AgCo3Ti2 [R-3m] by MACE-MPA-0 (machine-learned potential) → formation energy per atom 0.00 eV per atom
Al2GaInN4 [Ama2] by PET-OMat-S (machine-learned potential) → formation energy per atom -0.81 eV per atom